Computed values

1. In-Zn-O in the amorphous phase (In:Zn at. ratio 2:1), In atom (bonded to 6 O at 2.13 to 2.30 Å), pristine, quenched model 5: HSE06 on r2SCAN geometries (remark: such values missed their lab check, which had only other elements; a learned potential made the glass) ¹¹⁵In quadrupole coupling C_Q (eQV_zz/h) -116 MHz
2. In-Zn-O in the amorphous phase (In:Zn at. ratio 5:1), In atom (neighbours O at 2.07, 2.09, 2.14, 2.15 and 2.24 Å; nearest metal Zn at 2.92 Å; 2.34 Å from the defect) at an O vacancy (charge +2; the missing O was bonded to 2 In and 1 Zn; nearest metals Zn at 2.3 Å, In at 2.3 Å, In at 2.5 Å, Zn at 3.0 Å and Zn at 3.1 Å): HSE06 on r2SCAN geometries (remark: such values missed their lab check, which had only other elements; a learned potential made the glass) ¹¹⁵In quadrupole coupling C_Q (eQV_zz/h) 231 MHz, EFG asymmetry parameter η 0.86